Computed values

Task: estimate the DFT-r2SCAN result for monoclinic Mg2Ge2As3P (C2, #5).
Answer: formation energy -0.4 eV atom⁻¹

Task: estimate the DFT-r2SCAN result for trigonal BaMnTeO6 (P312, #149).
Answer: formation energy -2.1 eV atom⁻¹

Task: estimate the HSE06+D3 result for rhombohedral CuGePS (R3m, #160).
Answer: formation energy -0.3 eV atom⁻¹

Task: estimate the DFT-r2SCAN result for Nb6RhAu (Pm-3).
Answer: formation energy -0.2 eV atom⁻¹

Task: estimate the DFT-r2SCAN result for trigonal Y3BiSe2 (P-3m1, #164).
Answer: formation energy -1.7 eV atom⁻¹

Task: estimate the HSE06+D3 result for rhombohedral Bi2SeS2 (R-3m, #166).
Answer: formation energy -0.4 eV atom⁻¹

Q: What does DFT-r2SCAN give for CdSnAsP (I212121)?
A: The formation energy is -0.2 eV atom⁻¹.

Task: estimate the DFT-r2SCAN result for monoclinic Ba5Ga6O14 (P21/c, #14).
Answer: formation energy -2.5 eV atom⁻¹

Q: What does HSE06+D3 give for rhombohedral InSb3Te6 (R3m, #160)?
A: The formation energy is -0.2 eV atom⁻¹.

Task: estimate the DFT-r2SCAN result for PbAl2O(BO3)2 (R32).
Answer: formation energy -2.7 eV atom⁻¹

Q: What does DFT-PBEsol give for zinc-blende indium monobismuthide?
A: The formation energy is 0.1 eV atom⁻¹.

Q: What does r2SCAN+U give for monoclinic MnTi2F9 (Cc, #9)?
A: The formation energy is -3.5 eV atom⁻¹.

Task: estimate the r2SCAN+D4 result for GaSiTe (R-3m).
Answer: formation energy -0.3 eV atom⁻¹

Task: estimate the HSEsol result for rhombohedral Mg4ZnSe5 (R3m, #160).
Answer: formation energy -1.3 eV atom⁻¹

Q: What does DFT-HSE06 give for CdBeSe2 (I-42d)?
A: The formation energy is -0.8 eV atom⁻¹.

Task: estimate the DFT-r2SCAN result for La2YC (P-3m1).
Answer: formation energy -0.1 eV atom⁻¹